Simulation summary

## CH$_{3}$OH* dissociation into CH$_{3}$* and OH* on Br-precovered Mo(110) (6.2 Br/nm²), 1.12 nm² surface supercell
harmonic transition-state theory on optB88-vdW//rev-vdW-DF2 results
remark: the same calculation in rev-vdW-DF2 missed its lab check on clean surfaces' barriers; a structure isn't fully relaxed
log10 of the forward rate coefficient in s⁻¹ at 200 °C: 0.2
log10 of the forward rate coefficient in s⁻¹ at 300 °C: 2.6
log10 of the forward rate coefficient in s⁻¹ at 400 °C: 4.2
lg(k$_{rev}$/s⁻¹) at 300 °C, site-normalised, unit coverages: -9.8
log₁₀ of the reaction probability per gas-surface collision at 300 °C, without blocking by the layer: -6.7

## HF$_{2}$⁻-mediated Hf–O bond scission in the HfO$_{2}$ model cluster Hf(OH)$_{3}$-OHf(OH)$_{3}$ in water, 1 M etchant, 3 more waters treated explicitly, bond from the metal to the incoming group forms first
ωB97M-V/C-PCM//B3LYP-D4 results
remark: this method missed its lab check; includes the metal's uptake of water; the metal may hold too few waters; forms with a further bridge, which can be much lower, were left out
ΔG of the reactant complex vs. separated reactants (25 °C): -75.7 kJ/mol
free energy of the Hf–F bond-forming transition state TS1 relative to the isolated reactants at 25 °C: -72.9 kJ/mol
ΔG(INT1) at 25 °C relative to separated reactants (scissile bond intact, incoming non-water ligand coordinated to the metal): -158.8 kJ/mol
Gibbs energy ΔG at 25 °C of transition state 2 (2 hydrogen transfers) referenced to infinitely separated reactants: -120.6 kJ/mol
ΔG(separated reactants → Int2) at 25 °C, with the bond still intact and a new ligand other than water on the metal: -150.1 kJ/mol
Gibbs energy ΔG of transition state 3 (hafnium–fluorine bond formation) at 25 °C with respect to the reactants at infinite separation: -131.1 kJ/mol

## amorphous HfO$_{2}$ film on amorphous SiO$_{2}$, Si atom (bonded to 3 O at 1.60 to 1.65 Å and 1 Si at 2.58 Å; 1.4 Å from the defect's centre; 3.3 Å into the amorphous SiO2 from the interface) at an O vacancy (charge 0; 3.1 Å into the amorphous SiO2 from the interface) in a stack
r2SCAN ΔSCF on HSE06 geometries results
remark: atoms' shifts narrowly missed their lab check; one small model of the interface; the frozen core made Si's shifts 12% too large in test molecules
XPS binding-energy shift of Si 2p from the same atom's defect-free value: -0.64 eV

## wurtzite GaN (P63mc), interstitial H next to interstitial H, charge 0, C3v symmetry, local vibrational mode: the 2nd highest of 3, mainly a rattling of the whole H2 molecule, 2-fold degenerate
PBEsol at r2SCAN's lattice results
harm. freq.: 1160 1/cm

## zinc blende GaAs, N interstitial, charge +1, atom: As with 1 N at 1.90 Å and 3 Ga at 2.45 to 2.64 Å, 1.9 Å from the defect
r2SCAN ΔSCF results
remark: such values missed their lab check; one k-point can split like atoms by about 0.3 eV
As 3d core-level binding energy shift from the defect-free crystal: 1.01 eV
initial-state As 3d binding-energy shift with respect to the pristine crystal: 1.02 eV
screening contribution to the As 3d binding-energy shift with respect to the pristine crystal: -0.01 eV

## adatom-bearing Cu(111), reaction CuCl2(N2H4)* → CuCl2(N2H4)(g) at the added Cu atom (originally bonded to 3 Cu), surface unit cell of 1.37 nm²
rev-vdW-DF2//r2SCAN+rVV10 results
remark: not checked against measurements
etch product desorption energy: 2.81 eV

## P21/c HfO$_{2}$, epitaxially strained to the (101) plane of the polar phase at +3% biaxial strain, in its own lowest-energy orientation
r2SCAN+rVV10 results
density ρ: 10.651 g/cc
effective phonon frequency of the polar modes: 354 1/cm

## gas-phase reaction Ir(MeCp)(CO)2 → Ir(CO)2 + MeCp
a collision-limit estimate on ωB97M(2)//PBE0-D3(BJ) results
remark: not checked against measurements; far from the other functionals; spin-orbit coupling is treated only roughly
upper bound on log10(k∞/s⁻¹) at 200 °C: -27.6
upper bound on log10(k∞/s⁻¹) at 300 °C: -19.5
upper bound on log10(k∞/s⁻¹) at 400 °C: -13.7